Simulation summary

1. zinc-blende aluminium nitride(1 1 0), t_film = 12.4 Å: r²SCAN electron affinity χ 2.57 eV [lab value: AlN (wurtzite, P63mc): electron affinity 1.9 eV (298 K)]
2. SeTeZn2(11-20) (R3m), t_film = 4.1 Å: HSE electron affinity χ 2.82 eV
3. Mg3SSeTe(1 0 0) (Imm2), t_film = 6.4 Å: PBE+D3(BJ) electron affinity χ 3.08 eV
4. Al2AsP(1 0 0) (Pmn2_1), t_film = 7.9 Å: rSCAN electron affinity χ 4.36 eV
5. sinoite (disilicon dinitride oxide), (1 1 0) slab, t_film = 9.4 Å: DFT-LDA electron affinity χ 3.30 eV
6. Cd2MgSeTe2(0 1 0) (Cm), t_film = 4.5 Å: r²SCAN electron affinity χ 3.27 eV
7. tetragonal bismuthyl bromide (P4/nmm), atomically thin sheet, thickness 1 layer: rVV10 electron affinity χ 5.12 eV
8. aluminium niobate(0 1 0) (Pnc2), t_film = 9.2 Å: DFT-LDA electron affinity χ 4.74 eV
9. zinc-blende gallium(III) nitride(1 1 0), t_film = 6.4 Å: GGA-PBE electron affinity χ 3.95 eV [lab value: GaN (wurtzite, P63mc): electron affinity 4.1 eV (298 K)]
10. CaC2-type barium dioxide(0 0 1), t_film = 13.8 Å: GGA-PBE electron affinity χ 1.95 eV
11. WMoS4 (Pmma), sheet, 3 layers: HSE electron affinity χ 4.05 eV
12. H3ISr2(11-20) (P-3m1), t_film = 6.4 Å: r²SCAN electron affinity χ 0.91 eV
13. Li2MgZrO4 (I-4m2), (100) surface, 4.2 Å film: r²SCAN electron affinity χ 1.16 eV
14. ferroelectric LiNbO3 (R3c), (11-20) surface, 7.8 Å film: DFT-LDA electron affinity χ 4.42 eV [lab value: LiNbO3 (R3c): electron affinity 1.5 eV]
15. ZnSnSb2 (I-42d), (110) surface, 4.4 Å film: AM05 electron affinity χ 4.12 eV
16. ClCsITl(1 1 0) (P4mm), t_film = 10.3 Å: r²SCAN electron affinity χ 1.89 eV
17. 1T-tin(IV) selenide (P-3m1), atomically thin sheet, 2 layers thick: PBE0@PBE electron affinity χ 4.83 eV [lab value: SnSe2 (P-3m1): electron affinity 5.18 eV (n-type)]
18. β-cristobalite silicon dioxide(1 1 0) (I-42d), t_film = 8.9 Å: r²SCAN electron affinity χ 4.35 eV [lab value: SiO2 (amorphous): electron affinity 0.9 eV (300 K, approximate)]
19. copper indium oxide(11-20) (P3m1), t_film = 3.4 Å: revPBE electron affinity χ 4.23 eV
20. 3R-MoS2 (R3m), sheet, 2 layers: GGA-PBEsol (remark: doubtful) electron affinity χ 4.26 eV [lab value: MoS2 (P63/mmc): electron affinity 4 eV]
21. gallium sesquisulfide(11-20) (R-3), t_film = 12.4 Å: r2SCAN+rVV10 (remark: doubtful: the cells may differ in a second way, such as a distortion that only some of them made, so their differences needn't come from the stated change) electron affinity χ 4.59 eV
22. AlGaN2(11-20) (P3m1), t_film = 7.9 Å: RPBE electron affinity χ 3.30 eV
23. AlGa4P5(1 0 0) (I-4m2), t_film = 3.9 Å: GGA-PBEsol electron affinity χ 3.83 eV
24. AlBN2(1 0 0) (Pmn2_1), t_film = 4.2 Å: GGA-PBE electron affinity χ 2.98 eV